Computed values

* gaseous Mn(SiH3)(CO)4⁻, doublet, anion of: tetracarbonyl(silyl)manganese: ωB97X-D3(BJ) min. Hirshfeld spin pop., single carbonyl ligand 0.00, highest Hirshfeld spin population on one carbonyl ligand 0.15
* Pca2_1 Hf₀.₅Zr₀.₅O₂ (011) slab in vacuum (8 cation layers), polar axis: c, ordering: alternate Hf/Zr planes, surface substitution: O → NH, count on each face: 1 per 37 Å² cell: r2SCAN+rVV10 (remark: not checked against measurements; it may have no barrier to the lower form; only metastable) layer-averaged bond length for cation layer 1 (layer 1 at the positive polar face) 2.089 Å, layer-averaged bond length for cation layer 2 (layer 1 at the positive polar face) 2.143 Å, layer-averaged bond length for cation layer 3 (layer 1 at the positive polar face) 2.122 Å, layer-averaged bond length for cation layer 4 (layer 1 at the positive polar face) 2.114 Å, layer-averaged bond length for cation layer 5 (layer 1 at the positive polar face) 2.121 Å, layer-averaged bond length for cation layer 6 (layer 1 at the positive polar face) 2.144 Å
* W on Si's site near the interface of pseudomorphic Si0.75Ge0.25 on Si(001), 2.0 Å into the Si from interface 1, at a site bonded to 4 Si, Fermi level at the VBM of Si0.75Ge0.25, against bcc W and Si: DFT (r2SCAN) (remark: one site in one model; not checked against measurements) ΔHf (q = 0) 3.57 eV, ΔHf (q = -1) 4.08 eV
* amorphous mixed oxide of indium, gallium and zinc in the atomic proportions 2:3:1, O atom (bonded to 2 In and 1 Ga; 3.30 Å from the defect) at an O vacancy holding one H (charge -1; as H on metal; the missing O was bonded to 3 In and 1 Ga; nearest metals Ga at 2.0 Å, In at 2.3 Å, In at 2.3 Å, In at 2.4 Å and Ga at 2.8 Å): LAK on r2SCAN geometries (remark: such values missed their lab check; a learned potential made the glass; it may ionize in a larger cell; metals trap two of the electrons, and in HSE06 such forms are almost never as stable as charge +1; includes a lasting rearrangement of the glass) C_Q(¹⁷O) 4.93 MHz
* a-Si₃N₄ surface model with 4.3 NH₂ sites and 4.3 NH sites per nm², etch step (*N)2(*NH)Si(NH2) + H2O(g) → (*N)2(*NH)Si(OH) + NH3(g) (H2O replacing NH2), surface Si with pre-reaction bonds to N of 1.71, 1.71, 1.81 and 1.85 Å, of which the 1.71 Å one breaks, lateral cell area 1.16 nm²: HSE06-D3(BJ)//r2SCAN+rVV10 (remark: not checked against measurements; one patch of a glass that a learned potential made; one site of one small amorphous model; the surface is metastable, as it has a lower form) initial-state adsorption energy Ead (negative for binding) -0.69 eV
* Pt(CH₂CHCH₂)* → Pt(CH₂CCH₂)* + H* on Pt(111): rev-vdW-DF2 (remark: this method puts whole depositions too far uphill) reaction energy E_rxn, non-interacting separate adsorbates 0.27 eV
* reaction MoCp(CO)2(NO)* → Mo(cyclo[CCHCHCHCH])(CO)2(NO)* + H* on Mo(110) precovered with 9.1 NH per nm², lateral cell area: 1.75 nm²: r2SCAN+rVV10//rev-vdW-DF2 (remark: the same calculation in rev-vdW-DF2 missed its lab check on clean surfaces' barriers; the layer has a lower arrangement that the search missed; the barrier may be too high, as the path starts above the reactants' lowest state) forward activation barrier from the adsorbed reactant 2.29 eV, apparent activation energy relative to the gas-phase reactant -3.64 eV, transition-state destabilization relative to the clean surface, both energies referenced to the gas (positive = less stable) 1.07 eV
* single Ta atom on suspended 1H-MoS₂ monolayer with a nearest opposite-face pair of S vacancies at 6% biaxial tension: HSE06+rVV10 on r2SCAN+rVV10 geometries (remark: not checked against measurements; leaving the opening costs more) ΔE‡ for passage through the sheet, relative to the landing site 1.15 eV
* gaseous Ta(NEt)Br3, name: tribromo(ethylimido)tantalum: CCSD(T)//ωB97X-D3(BJ) (remark: not checked against measurements) ionization energy without geometry relaxation 9.76 eV, adiabatic ionization energy 9.28 eV, vertical electron affinity (VEA) 0.92 eV, adiabatic electron affinity 1.34 eV, VDE of the anion 1.72 eV
* gaseous ScH(tBu)2, name: bis(tert-butyl)hydridoscandium: G0W0@ωB97X-D3(BJ)//ωB97X-D3(BJ) (remark: not checked against measurements) ionisation energy of occupied level 13, counted from the highest, degenerate levels grouped 22.2 eV, ionisation energy of occupied level 14, counted from the highest, degenerate levels grouped 22.6 eV, ionisation energy of occupied level 15, counted from the highest, degenerate levels grouped 25.0 eV, ionisation energy of occupied level 16, counted from the highest, degenerate levels grouped 37.5 eV
* diamond-cubic Ge (Fd-3m), B on Ge's site next to P on Ge's site, at the measured lattice, charge 0, C3v symmetry, local vibrational mode: the 4th highest of 4: DFT (r2SCAN) kinetic energy fraction of the mode localized on the 2nd largest contributor of the 3 Ge neighbors at 2.18 Å from the defect B 0.03, 3rd largest fractional contribution to the mode kinetic energy among the 3 Ge neighbors 2.18 Å away from the B of the defect 0.03, angle between ⟨111⟩ and the displacement of the defect P atom 0 degrees
* wurtzite Al₀.₆₇Sc₀.₃₃N(0001) thin-film capacitor with its top and bottom Pt(111) electrodes shorted together, 8 cation planes, ordered alloy, rarer cation in zigzag chains, fcc Pt strained to fit, abrupt single-domain slab, top electrode terminated by an Al plane in place of its first Pt plane, P pointing toward the top interface: PBEsol on r2SCAN+rVV10 geometries (remark: not checked against measurements; an electrode reconstructed) ΔΦBn at the top interface vs. the unmodified interface -0.79 eV
* the reaction Ti(CH3CH(CH3)O)2N* → Ti(CH3CH(CH3)O)N* + CH3CH(CH3)O* on N/Ti-terminated TiN(100): optB88-vdW//rev-vdW-DF2 (remark: the same calculation in rev-vdW-DF2 missed its lab check) forward activation barrier from the adsorbed reactant 1.75 eV
* Sn substituting for Ni at the Σ3 (111)[1-10] symmetric tilt grain boundary in NiAl with the CsCl structure, areal solute density 1/0.57 nm⁻²: DFT-PBEsol (remark: not checked against measurements; the fracture surfaces are metastable) effect of solute on work of separation, per solute atom, Rice-Wang (positive = cohesion-enhancing, negative = embrittling), ground-state solute site on either fracture surface -2.86 eV
* V₂AlC (P6₃/mmc), Niᵢ migration: DFT (r2SCAN) μ(Ni) in the lowest-energy state 0 Bohr magnetons, ΔV_rel (ground state) 10.4 Å^3, shortest Ni-Al distance in the lowest-energy state 2.10 Å, shortest Ni-V distance in the lowest-energy state 2.69 Å
* cluster of 5 Nb atoms on a MoTe₂ monolayer, lowest-energy structure found, unreacted with the surface: DFT-PBEsol (remark: the same calculation in r2SCAN+rVV10 missed its lab check; rests on an intact structure that is metastable against reacting with the surface) per-atom dissociation energy of the supported cluster into isolated adatoms 2.54 eV, dissociation energy for loss of one atom as an isolated adatom 3.82 eV, binding energy relative to separate adsorbed clusters of 3 and 2 atoms (positive if bound) 4.57 eV
* gaseous MgCp2(OH2), name: aquabis(cyclopentadienyl)magnesium: ωB97M-V without VV10//ωB97X-D3(BJ) (remark: not checked against measurements) isotropic static electronic polarizability 19.5 Å^3
* InP (F-43m), ordered Mg-for-In substitution (1 per 8 In sites), neutral In₇MgP₈ supercell, space group F-43m, (111)[11-2] shear, all other stress components relaxed: DFT (r2SCAN) stored elastic energy under 21% shear deformation 58.8 meV atom⁻¹, stored elastic energy under 24.5% shear deformation 77.7 meV atom⁻¹, stored elastic energy under 28% shear deformation 98.1 meV atom⁻¹, stored elastic energy under 31.5% shear deformation 119.8 meV atom⁻¹, stored elastic energy under 35% shear deformation 142.4 meV atom⁻¹, stored elastic energy under 36.8% shear deformation 153.9 meV atom⁻¹
* one Au adatom on Si(111):F (one F on each surface Si): r2SCAN+rVV10 (remark: may depend on the cell and k-mesh; an idealized termination) shortest distance to an Si atom at the transition state of the lowest-barrier hop 2.54 Å, height above the topmost atom of the clean surface at the saddle point of the lowest-barrier hop -0.61 Å, absolute Hirshfeld spin moment of the adatom at the saddle point of the easiest hop 0.19 Bohr magnetons
* a-In₂O₃, In atom (bonded to 5 O; 2.66 Å from the defect) at interstitial H (charge -1; as a hydroxyl; nearest metals In at 2.3 Å, In at 2.6 Å, In at 2.7 Å, In at 2.9 Å and In at 3.0 Å): HSE06 on r2SCAN geometries (remark: such values missed their lab check, which had only other elements; a learned potential made the glass; metals trap two of the electrons, and in HSE06 such forms are almost never as stable as charge +1; includes a lasting rearrangement of the glass) ¹¹⁵In quadrupole coupling C_Q (eQV_zz/h) -279 MHz
* O vacancy decorated with 2 H atoms near the amorphous La₂O₃/amorphous SiO₂ interface, d_int = 0.5 Å (in a-La₂O₃, from interface #1): DFT (r2SCAN) (remark: one site in one model; not checked against measurements) total energy gain from adding 2 free H atoms, charge state +1 throughout 5.15 eV
* alpha-quartz SiO2 (P3221), Mg on Si's site next to a vacancy of O, net spin 0 μB at charge 0 and 1 μB at charge -1, in a metastable form at charge -1: DD-r2SCAN (remark: one vibration describes it poorly; from an extrapolated curve; such barriers missed their lab check, and real ones can be far lower) electron capture barrier Eb (classical, CCD, initial charge state q = 0) 0.10 eV, Eb (Marcus), electron capture, q = 0 0.01 eV
* amorphous mixed oxide of indium, gallium and zinc in the atomic proportions 3:2:1, O atom (bonded to 1 In, 1 Ga and 1 Zn; 3.72 Å from the defect) at an O vacancy (charge +2; the missing O was bonded to 1 Ga and 3 Zn; nearest metals Zn at 2.4 Å, Zn at 2.5 Å, Zn at 2.6 Å, Ga at 2.7 Å and In at 3.1 Å): LAK on r2SCAN geometries (remark: such values missed their lab check; a learned potential made the glass) C_Q(¹⁷O) 4.54 MHz
* ordered Ga₀.₂₅Al₀.₇₅P (P-43m), W_{Ga} center, atomically ordered alloy, each species in equilibrium with its pure elemental phase: rev-vdW-DF2 with HSE06 band edges (remark: not checked against measurements) formation energy for EF in the middle of the band gap 3.29 eV, lowest-formation-energy charge state at midgap 1 e